crystal  symmetry  system  method  remark  result
Cs2NH5  Cm  (010) surface, 4.4 Å film  DFT (PBEsol)  -  E_surf 0.13 J/m^2
Li2ZrO3  #65  (010)-oriented surface, 19.0 Å film  HSE06 hybrid DFT  -  mean nearest-neighbor separation 1.996 Å; z_max − z_min of the slab's atomic positions 16.98 Å; minimum nearest-neighbour distance 1.904 Å
BaRu2Ge2  #70  (100)-oriented surface, 6.3 Å film  r2SCAN meta-GGA  -  E_surf 1.38 J/m^2
Hf2TiGeO8  #10  neutral F in an interstitial position (F_i), 24-atom cell  r2SCAN meta-GGA  -  greatest distance moved by any host atom 0.347 Å
SnSO  #198  -  SevenNet-0 (machine-learned potential)  -  enthalpy of formation -0.83 eV/atom
Sc3S4  #65  Bi-for-Sc substitution (Bi_Sc) (site 2 of 2), 1 in 12  r2SCAN meta-GGA  -  energy of substitution 5.62 eV
AgCd2AlS4  #121  (100)-oriented surface, 14.3 Å film  HSE03  -  calculated bandgap energy 1.95 eV
MgMo2Si2  #127  (100)-oriented surface, 13.2 Å film  rev-vdW-DF2  -  density of states within about 0.2 eV of the Fermi energy 0.614 states/eV per atom
Hf2Ni2GaBi  #43  Se-for-Bi substitution (Se_Bi), 1 in 4  r2SCAN meta-GGA  -  energy of substitution -0.39 eV
hexagonal HfB2  -  Mn-for-Hf substitution (Mn_Hf), 1 in 8  r2SCAN meta-GGA  doubtful  spin polarisation near the Fermi level 37.69 %
cubic CaSiO3 perovskite  #221  -  r2SCAN meta-GGA  -  unit-cell parameter a 3.571 Å
ThPbI2Br4  #9  -  MS1  doubtful: it includes the strain energy of another functional's geometry  enthalpy of formation -1.37 eV/atom
Rh6Zn5B  #71  (001)-oriented surface, 18.4 Å film  r²SCAN+SOC  -  density of states within about 0.2 eV of the Fermi energy 0.552 states/eV per atom
MgNi2In  #123  Li-for-Mg substitution (Li_Mg), 1 in 8  r²SCAN+SOC  -  energy of substitution 0.40 eV
LiTlHgTe2  #12  (001)-oriented surface, 9.1 Å film  HISS  -  VBM depth below vacuum 5.35 eV
CoSn4  I41/acd  -  SevenNet-l3i5 (machine-learned potential)  -  enthalpy of formation -0.08 eV/atom
Ca6Si2NF  Fm-3m  -  PET-MAD-S 1.6 (machine-learned potential)  -  G_VRH 45.92 GPa; polycrystalline Young's modulus (Hill) 105.8 GPa; elastic stiffness constant C11 114.6 GPa; elastic stiffness constant C12 18.74 GPa; elastic stiffness constant C44 44.63 GPa; highest phonon frequency at q = 0 for the cell used in the calculation 477.4 cm^-1
KScSeTe  #160  neutral vacant Se site (Va_Se), 28-atom cell, from the pure elements  MACE-MPA-0 (machine-learned potential)  -  E_f 3.58 eV
In2Al2PSb3  #8  (010)-oriented surface, 10.9 Å film  HSEsol  -  calculated bandgap energy 1.23 eV
Mn3Fe3Co  #160  (11-20)-oriented surface, 4.9 Å film  DFT (PBEsol)  not the ground state; doubtful  E_surf 3.20 J/m^2
Pd3Sb2S2  #199  -  r2SCAN meta-GGA  -  unit-cell parameter a 8.244 Å
CoPt3  -  (111) surface slab, about 11 Å thick  HSE03  -  density of states within about 0.2 eV of the Fermi energy 0.598 states/eV per atom; spin polarisation near the Fermi level -3.97 %; largest atomic spin magnetic moment 2.508 μ_B
La2Ir3PtSn4  #115  neutral Pt self-interstitial (Pt_i), 30-atom cell  DFT (PBEsol)  -  density of states within about 0.4 eV of the Fermi energy 0.618 states/eV per atom
MgCo6P4  #187  -  r²SCAN+SOC  -  density of states within about 0.4 eV of the Fermi energy 0.543 states/eV per atom
KLiAgVO4  I-4  -  DFT (PBEsol)  -  electron effective mass m* 2.19 m_e
Mo2SnSe6  Cm  -  vdW-DF-cx  -  density of states within about 0.4 eV of the Fermi energy 0.334 states/eV per atom
Zr3Au3Cu2  P-62m  -  HSE06 hybrid DFT  -  density of states within about 0.4 eV of the Fermi energy 0.692 states/eV per atom
Ti2Ni  #140  (100)-oriented surface, 11.9 Å film  HSEsol  -  density of states within about 0.2 eV of the Fermi energy 1.001 states/eV per atom
NbPd4  I4/m  (100) surface, 6.2 Å film  WC  -  density of states within about 0.2 eV of the Fermi energy 0.963 states/eV per atom
ZrSnS2Te2  #164  neutral Te on the Sn site (Te_Sn), 24-atom cell, from the pure elements  r²SCAN+D3(BJ)  -  E_f 0.72 eV
PtPd2In  P4/mmm  neutral In-on-Pt antisite, 32-atom cell  r2SCAN meta-GGA  -  density of states within about 0.4 eV of the Fermi energy 0.590 states/eV per atom
Ca2Rh3PtSn4  #115  neutral vacant Rh site (Va_Rh) (5-fold site), 30-atom cell  r2SCAN meta-GGA  -  avg. 1NN radial relaxation around the defect (+ outward, − inward) -0.059 Å; greatest distance moved by any host atom 0.108 Å